When a (100) slab of Mg6CuZn (space group I4/mmm, #139) (11.0 Å film) is calculated with DFT-r2SCAN, the mean distance to the closest neighbouring atom is 2.831 Å, the slab thickness between the outermost nuclei is 9.264 Å and the shortest interatomic contact is 2.606 Å. We ran DFT-HSE06 on SnO2 (space group P6_3/mmc, #194) and found that its formation energy per atom is -1.30 eV/atom. In the lab, SnO2 (tetragonal, P42/mnm) shows a formation enthalpy of -580.7 kJ/mol (298 K). When a (001) slab of orthorhombic TlO4Cl (3.7 Å film) is calculated with SevenNet-0 (machine-learned potential), the surface energy γ is 0.07 J m⁻². When the (010) surface of In5N2P3 (space group Cm) (5.8 Å film) is calculated with optB88-vdW, the ionization potential (IP) is 5.18 eV. When Au4Ag2CdSn2 (space group Cm, #8) is calculated with r2SCAN+SOC, the DOS near EF (about ±0.4 eV) is 0.307 states/eV per atom. When InGa3Al4Sb4As4 (space group P1, #1) is calculated with DFT-PBEsol, the formation energy per atom is -0.19 eV/atom. We ran DFT-r2SCAN on Cs3BiTe3 (space group R3m, #160) and found that its mean atomic volume is 49.7 A^3/atom. We ran DFT (LDA) on NiCuAl (space group Cmcm, #63) (remark: doubtful: it includes the strain energy of another functional's geometry) and found that its formation energy per atom is -0.43 eV/atom. We ran DFT-r2SCAN on Ba5Sr4 (space group I4/mmm, #139) and found that its lattice parameter along the a axis is 14.77 Å and its cell parameter along the c axis is 5.017 Å. When the (110) surface of SrScAgSSe2 (space group Cmcm) (3.8 Å film) is calculated with HISS, the ionization potential (IP) is 5.40 eV. When substitutional Ni on the As site in SrFe2NAs (space group Cmcm, #63) (1 in 6) is calculated with r2SCAN+rVV10, the DOS near EF (about ±0.4 eV) is 0.558 states/eV per atom, the spin polarization near the Fermi level is -24.23 %, the net magnetic moment of the simulation cell (spin only) is 38.97 Bohr magnetons and the largest single-site spin moment (m_max) is 2.973 Bohr magnetons. We ran vdW-DF-cx on a neutral Ta vacancy (site 1 of 2) in Ti2CrTa3C6 (space group C2/m, #12) (24-atom cell) and found that its DOS near EF (about ±0.4 eV) is 0.362 states/eV per atom, its spin polarization near the Fermi level is 11.82 %, its net magnetic moment of the simulation cell (spin only) is 1.429 Bohr magnetons and its largest single-site spin moment (m_max) is 0.957 Bohr magnetons. We ran r2SCAN+rVV10 on substitutional Te on the I site (next to 2 Cd) in CdZnI4 (space group P-4m2, #115) (1 in 16) (remark: doubtful: it includes the strain energy of another functional's geometry) and found that its ΔE_sub is 1.82 eV. We ran DFT-PBEsol on Nb5W4Al (space group P4/mmm, #123) and found that its DOS near EF (about ±0.2 eV) is 0.475 states/eV per atom, its VRH shear modulus G is 86.63 GPa, its modulus of elasticity (Hill average) is 230.1 GPa, its elastic modulus C11 is 362.7 GPa, its elastic modulus C12 is 164.1 GPa and its elastic modulus C13 is 153.5 GPa. When a neutral Sn vacancy in LaPtSn (space group P31m, #157) (27-atom cell) is calculated with MGGAC, the DOS near EF (about ±0.4 eV) is 0.434 states/eV per atom. We ran DFT-HSE06 on a neutral vanadium vacancy (site 1 of 5) in V11Fe (space group C2/m, #12) (24-atom cell, Fe-rich) (remark: doubtful: it includes the strain energy of another functional's geometry) and found that its ΔEf is 2.38 eV. We ran DFT-PBEsol on Fe4AlSi3 (space group P4/mmm, #123) and found that its DOS near EF (about ±0.4 eV) is 0.534 states/eV per atom. We ran PET-OMat-S (machine-learned potential) on a (110) slab of ScSbSe (space group P4/nmm, #129) (8.0 Å film) and found that its surface energy γ is 0.40 J m⁻². We ran DFT-HSE06 on a neutral Si vacancy in NbSi (space group P2_13, #198) (32-atom cell, Si-rich) (remark: doubtful: it includes the strain energy of another functional's geometry) and found that its ΔEf is 3.41 eV. We ran DFT-PBEsol on Zr2TaC2 (space group C2/c, #15) and found that its DOS near EF (about ±0.4 eV) is 0.405 states/eV per atom. We ran DFT-r2SCAN on a (11-20) slab of CsScGeBr6 (space group P312, #149) (7.0 Å film) and found that its surface energy γ is 0.08 J m⁻². When neutral antisite Te on the Ca sublattice in Ca2TeO5 (space group C2/c, #15) (32-atom cell, from the pure elements) is calculated with MACE-MPA-0 (machine-learned potential), the ΔEf is 5.80 eV. When a neutral Sb-on-Al antisite (next to 2 As and 2 Sb) in InAl3As3Sb (space group P1) (32-atom cell, from the pure elements) is calculated with DFT-r2SCAN, the ΔEf is 2.58 eV. When a (010) slab of CdZnS2 (space group Cm, #8) (3.9 Å film) is calculated with HISS, the theoretical minimum direct band gap is 3.851 eV.